Computed values

Within PBE+D3(BJ), I substituting for S (next to 3 Hf) in HfSnS2Se2 [P3m1] (1 in 8) is found to have a substitution energy of 0.73 eV. Within vdW-DF2, sulfur-site phosphorus (next to 1 Cd and 3 Mg) in MgCdS2 [P3m1] (1 in 18) (remark: doubtful: it includes the strain energy of another functional's geometry) is found to have a substitution energy of 3.33 eV. Within SevenNet-l3i5 (machine-learned potential), P substituting for Ge (site 4 of 6) in Ge6Si [C2/m] (1 in 36) is found to have a substitution energy of 0.06 eV. Within PET-OMat-S (machine-learned potential), silicon-site phosphorus (site 5 of 5) in Sn2GeSi5 [R3m] (1 in 20) is found to have a substitution energy of 0.27 eV. Sulfur-site bismuth (site 1 of 2) in Hg2SSe [P3m1] (1 in 8) was studied in DFT (PBEsol), where its substitution energy equals 1.56 eV. Within DFT (PBE), germanium-site bismuth (site 2 of 2) in HfZrGe2O8 [I-4] (1 in 4) is found to have a substitution energy of 3.47 eV. Within r2SCAN meta-GGA, Y substituting for Hf in HfIr3 [Pm-3m] (1 in 8) (remark: doubtful) is found to have a substitution energy of 1.75 eV. Phosphorus-site tellurium in GaAl2PAs2 [Cm] (1 in 6) was studied in DFT-LDA (remark: doubtful: it includes the strain energy of another functional's geometry), where its substitution energy equals 1.36 eV. Nitrogen-site germanium (next to 2 Sc and 4 Y) in YSc3InN5 [I4mm] (1 in 25) was studied in r2SCAN meta-GGA (remark: doubtful: it includes the strain energy of another functional's geometry), where its substitution energy equals 7.64 eV. Within SevenNet-l3i5 (machine-learned potential), scandium-site titanium in scandium aluminate (ScAlO3) [R32] (1 in 8) is found to have a substitution energy of 1.60 eV. Zirconium-site vanadium (site 2 of 2) in ZrTaC2 [P-3m1] (1 in 9) was studied in DFT (PBEsol), where its substitution energy equals 1.52 eV. Within SevenNet-l3i5+D3(BJ) (machine-learned potential), Br substituting for S in 2H-MoS2 [P63/mmc] (under +0.75% of biaxial strain in the (0001) plane, 1 in 16) is found to have a substitution energy of 0.62 eV. Within PET-OMAD-S (machine-learned potential), germanium-site arsenic (next to 3 Ge and 1 Si) in Ge3Si [P2/m] (1 in 24) is found to have a substitution energy of 0.31 eV. Ti substituting for Ta in TaW2N3 [R32] (under +2% of biaxial strain in the (0001) plane, 1 in 4) was studied in revPBE (remark: doubtful: it includes the strain energy of another functional's geometry), where its substitution energy equals -1.99 eV. Germanium-site bismuth in Si2GeSn [P3m1] (1 in 9) was studied in DFT (PBEsol), where its substitution energy equals 1.19 eV. Aluminum-site zinc in Sc2InAlN4 [C2/m] (1 in 4) was studied in AM05 (remark: doubtful: it includes the strain energy of another functional's geometry), where its substitution energy equals 3.22 eV. Sulfur-site arsenic (next to 1 Mo and 2 Ti) in TiMo2TaS8 [Pmm2] (1 in 32) was studied in r²SCAN+D3(BJ)-ATM (remark: doubtful: it includes the strain energy of another functional's geometry), where its substitution energy equals 2.20 eV. Within DFT (PBEsol), silicon-site germanium (next to 4 Pd and 2 Pt) in PtPdSi2 [P4mm] (1 in 16) (remark: doubtful: it includes the strain energy of another functional's geometry) is found to have a substitution energy of 0.43 eV. Oxygen-site hydrogen (site 3 of 5) in In2GeSiO7 [Cm] (1 in 21) was studied in DFT-LDA (remark: doubtful: it includes the strain energy of another functional's geometry), where its substitution energy equals 4.94 eV. Within r²SCAN+rVV10, palladium-site gold (site 2 of 3) in Y3Pd4 [R-3] (1 in 16) is found to have a substitution energy of 0.16 eV. Within PET-OMat-S (machine-learned potential), Ti substituting for Cr in C15 NbCr2 [Fd-3m] (1 in 16) is found to have a substitution energy of 0.01 eV. Within DFT (PBEsol), lithium-site zinc in LiPt2Sn [P6_3/mmc] (1 in 8) (remark: doubtful: it includes the strain energy of another functional's geometry) is found to have a substitution energy of 0.39 eV. Arsenic-site germanium (site 2 of 2) in Ta4As3P [C2] (1 in 12) was studied in DFT (PBEsol) (remark: doubtful: it includes the strain energy of another functional's geometry), where its substitution energy equals 1.04 eV. Within DFT-LDA, silicon-site germanium in CaMnSi [P4/nmm] (1 in 8) (remark: doubtful: it includes the strain energy of another functional's geometry) is found to have a substitution energy of 0.06 eV. Within WC, cadmium-site mercury (site 2 of 2) in CdAlGaS4 [P2] (1 in 4) (remark: doubtful: it includes the strain energy of another functional's geometry) is found to have a substitution energy of 0.63 eV. Within DFT-LDA, silicon-site boron (next to 4 Ge) in Ge2Si3 [C2/m] (1 in 18) (remark: doubtful) is found to have a substitution energy of 0.78 eV. As substituting for Se in Sn2CdSeTe2 [P3m1] (1 in 4) was studied in r2SCAN meta-GGA, where its substitution energy equals 1.08 eV. Within PBE+rVV10L, tellurium-site bismuth in Ga4TeSeS2 [P3m1] (1 in 4) (remark: doubtful: it includes the strain energy of another functional's geometry) is found to have a substitution energy of 0.96 eV. Zirconium-site hafnium in AlB2-type zirconium diboride [P6/mmm] (1 in 8) was studied in r2SCAN meta-GGA, where its substitution energy equals -0.04 eV. Within r²SCAN+rVV10, molybdenum-site aluminum in WMoS2Te2 [Cm] (1 in 6) (remark: doubtful: it includes the strain energy of another functional's geometry) is found to have a substitution energy of 2.73 eV. Within MACE-MPA-0 (machine-learned potential), selenium-site arsenic in Cd2Zn2SeTe3 [R3m] (1 in 4) is found to have a substitution energy of 1.19 eV. Within DFT (PBE), indium-site lead in YSc2In2N5 [R-3m] (1 in 6) is found to have a substitution energy of 2.29 eV.